{"compound": "wurtzite GaN", "system": "Ga_N center, total magnetic moment 1 μB for q = -1 and 0 μB for q = -2", "method": "HISS", "remark": "such values missed their lab check", "E_abs for electron photoemission to the conduction band from q = -2 (vertical) [eV]": 1.05, "E_em^vert (h⁺ capture, initial q = -2) [eV]": 3.01}
{"compound": "Si–O bond cleavage in Si(OH)3-OAl(OH)2(H2O) (aluminum silicate cluster model) by HF in aqueous solution", "system": "associative attack at 1 molar etchant, with 3 more water molecules included explicitly", "method": "PBE0-D3(BJ)/SMD//B3LYP-D4", "remark": "this method missed its lab check; includes the metal's uptake of water; the metal may hold too few waters; forms with a further bridge, which can be much lower, were left out", "G(reactant complex) − G(separated reactants) at 25 °C [kJ/mol]": -25.6, "Gibbs activation energy ΔG‡ of TS1 measured from the separate reactants (2 H transfers with formation of the Si-F bond, 25 °C) [kJ/mol]": 37.8, "G_rel of the 1st intermediate (adduct, T = 25 °C, referenced to separated reactants) [kJ/mol]": 30.6, "ΔG(IM2) relative to isolated reactants (adduct, T = 25 °C) [kJ/mol]": 11.8, "Gibbs energy ΔG of transition state 3 (hydrogen transfer step) with respect to infinitely separated reactants at 25 °C [kJ/mol]": 23.4, "G(INT3, adduct) − G(separated reactants) at 25 °C [kJ/mol]": 21.2}
{"compound": "slab of Ge(111) whose top-layer atoms are each capped with one H", "system": "etch step (*Ge)3GeF + HCl(g) → (*Ge)2GeClF + *GeH (HCl breaking the Ge-Ge back bond), in-plane cell area of 1.25 nm²", "method": "HSE06-D3(BJ)//r2SCAN+rVV10", "remark": "its k-points omit Γ, so the gap may be too wide", "calculated electronic gap of the starting thin slab model, counting surface states [eV]": 1.82, "highest occupied level of the slab relative to the vacuum level before reaction [eV]": -5.18, "lowest unoccupied orbital energy of the initial slab on the absolute vacuum scale [eV]": -3.36, "calculated E_g of the thin slab at the TS, surface states included [eV]": 1.66, "calculated E_gap (thin slab, incl. surface states, products adsorbed) [eV]": 1.80}
{"compound": "adsorbed H2S on Si(111):Cl with every surface Si site bearing one Cl", "system": "molecular adsorbate, areal density 0.87 nm⁻²", "method": "RPA@PBEsol//r2SCAN+rVV10", "remark": "not checked against measurements", "ΔE_ads (negative means binding) [eV]": -0.10}
{"compound": "a single Cu adatom at a close-packed step of Ag(100)", "method": "transition-state theory on RPBE with r2SCAN+rVV10's prefactor", "remark": "the same calculation in r2SCAN+rVV10 missed its lab check on barriers", "single-path rate of adatom descent at the step via the hopping mechanism at 25 °C [s⁻¹]": 260, "single-path rate of adatom descent at the step via the hopping mechanism at 100 °C [s⁻¹]": 29000, "single-path rate of adatom descent at the step via the hopping mechanism at 250 °C [s⁻¹]": 6.1e+06, "single-path rate of adatom descent at the step via the hopping mechanism at 400 °C [s⁻¹]": 1.2e+08}
{"compound": "loss of a C atom from CCHC* to the Ru(10-15) surface, leaving CHC* + C*", "method": "harmonic transition-state theory on rev-vdW-DF2", "remark": "this method missed its lab check on barriers", "log10 k_f(200 °C) in s⁻¹": 5.6, "log10 k_f(300 °C) in s⁻¹": 7.0, "log10 k_f(400 °C) in s⁻¹": 7.9, "log₁₀(k_−1/s⁻¹), reverse step, per site with θ = 1 for each reacting adsorbate, T = 300 °C": -0.6}
{"compound": "H-transfer step from adsorbed SiH3Br to the Mo(111) surface, SiH3Br* → SiH2Br* + H*", "method": "rev-vdW-DF2", "remark": "it probably has a faster way to split", "Si-H separation at the saddle point for the dissociating bond [Å]": 2.18, "imaginary frequency of the transition state (magnitude, rigid slab) [1/cm]": 320, "q_Bader(ads) at the TS [e]": -0.83, "zero-point energy contribution to the forward activation barrier [eV]": -0.03}
{"compound": "low-density amorphous InGaZnO4 (5.53 g/cm³)", "system": "H atom (neighbours In at 2.23 Å (which has 5 O); nearest O at 1.76 and 2.51 Å; H at 2.27 Å) at an O vacancy holding two H (charge +1; as two H on metals; the missing O was bonded to 2 In, 1 Ga and 1 Zn; nearest metals Ga at 1.7 Å, Zn at 2.0 Å, In at 2.6 Å, In at 2.9 Å and Ga at 3.1 Å)", "method": "r²SCAN", "remark": "a learned potential made the glass; the structure isn't a minimum in HSE06; this form is never the stable one in HSE06", "l = 0 component of the spin population in the atom's PAW augmentation sphere [electrons]": 0.232}
{"compound": "the gas-phase dissociative ionization e⁻ + BrCl → Br + Cl⁺ + 2 e⁻", "method": "CCSD(T)//ωB97X-D3(BJ)", "remark": "not checked against measurements", "thermodynamic threshold energy at 0 K [eV]": 15.02}
{"compound": "C2 adsorbed on Si-terminated Mo3Si(110)", "method": "r2SCAN+rVV10//rev-vdW-DF2", "remark": "the same calculation in rev-vdW-DF2 missed its lab check", "formation energy (reference species: CH4(g), H2(g)) [eV]": 3.80}
{"compound": "amorphous In-Ga-Zn-O (In:Ga:Zn = 3:1:1)", "system": "metal with a share of the trapped electrons at interstitial H (charge -1; with two electrons trapped on metals)", "method": "LAK ΔSCF on r2SCAN geometries", "remark": "not checked against measurements; a learned potential made the glass; without the cell's charged background, about 0.2 eV higher per unit of positive charge; most sites may ionize in a larger cell; some sites include a lasting rearrangement of the glass; most sites are probably less stable than at charge +1", "site-averaged Ga 2p CLS (5 Ga sites, site BE minus mean Ga BE in the defect-free film) [eV]": -0.72, "Ga 2p XPS binding-energy shift from the element's average in the defect-free film (lowest of 5 sites occupied by Ga) [eV]": -0.94, "Ga 2p binding energy minus its mean over Ga atoms in the defect-free film, highest of 5 sites where the atom in question is Ga [eV]": -0.28}
{"compound": "zinc-blende Si0.5Ge0.5", "system": "Pd_Si center, alloy with ordered site occupancy, spin-only moment 0 μ_B at charge state 0, 1 μ_B at charge state -1", "method": "HSE", "remark": "the same atoms are lower as another defect; the spin is unsure; such barriers missed their lab check, and real ones can be far lower", "Marcus barrier for conduction-band electron capture by the 0 charge state [eV]": 0.08}
{"compound": "bare (110) face of tungsten", "system": "reaction MoCl5 → MoCl4* + Cl* at a full inhibitor layer of butyltrihydroxysilane (bound by Si(nBu)(OH)3 → SiC4H11O3* + ½ H2; 5.4 per nm²), supercell area of 1.48 nm²", "method": "r2SCAN+rVV10", "remark": "not checked against measurements; from a constrained structure, not a true saddle; the adsorbed precursor is ionized, so this holds only at about one per cell; the inhibitors move aside, over an unknown barrier", "activation energy E_a referenced to the adsorbed state [eV]": 5.37}
{"compound": "GaAs", "space_group": "F-43m, No. 216", "system": "Sb substituting for Ga at the (110) antiphase boundary, after lateral translation from the ideal structure, q = 0, ΔE = E(defect at fault) − E(defect in bulk)", "method": "r2SCAN (VASP)", "remark": "not checked against measurements; the reference site may not be converged", "site energy at 0.9 Å from the fault center with 1 Ga and 3 As neighbors [eV]": -0.495, "E_seg (3.0 Å from the fault midplane, coordinated by 4 As) [eV]": -0.301, "E_seg (5.0 Å from the fault midplane, coordinated by 4 As) [eV]": -0.010, "E_seg (7.0 Å from the fault midplane, coordinated by 4 As) [eV]": -0.173}
{"compound": "gaseous GeMeI⁻", "system": "doublet, anion of: iodo(methyl)germanium", "method": "ωB97X-D3(BJ)", "Hirshfeld partial charge on germanium [e]": -0.28, "Hirshfeld charge on the CH₃ ligand [e]": -0.28, "Hirshfeld partial charge on iodine [e]": -0.44, "Hirshfeld spin density on Ge": 0.84, "Hirshfeld-partitioned spin population of the methyl fragment": 0.09, "Hirshfeld spin density on I": 0.07}
{"compound": "hydroxylated monoclinic HfO2(-111) surface with terminal and bridging OH densities of 2.3 and 2.3 nm⁻², respectively", "system": "reaction O-Hf(NMe2)3* + O → O-Hf(NMe2)2(NMeCH2)* + OH (hydrogen abstraction by a radical; following O-H* + Hf(NMe2)4 → O-Hf(NMe2)3* + HNMe2; the grafted Hf is bonded to two O of the surface), surface supercell of 1.31 nm²", "method": "HSE06-D3(BJ)//r2SCAN+rVV10", "remark": "not checked against measurements", "energy of the separated products relative to the separated reactants [eV]": -0.63, "reaction energy from separated reactants to separated products, best site found [eV]": -0.70}